| Formula | Space group | experiment | Method | Result |
|---|---|---|---|---|
| K3Ce3GeS8 | R-3m | - | r²SCAN+rVV10 | magnitude of CQ(Ge) 6.53 MHz; highest ν_NQR(Ge) 1.09 MHz |
| CdTe | Pnma | CdTe (phase not stated): band gap 1.5 eV (unstressed); CdTe (zinc blende, F-43m): band gap 1.5 eV | HSE06 | theoretical Eg^dir 1.20 eV; theoretical band gap with SOC 0.97 eV; theoretical min. direct gap (incl. SOC) 0.97 eV |
| bismuth molybdenum oxide Bi2MoO6 | I-42m | - | r²SCAN shifted to the HSE06 gap+SOC | refractive index perpendicular to the c axis at 589 nm 2.55; refractive index along the c axis at 589 nm 2.47 |
| Ca6RhAu5 intermetallic | Immm | - | r2SCAN | average volume per atom 22.8 A^3/atom |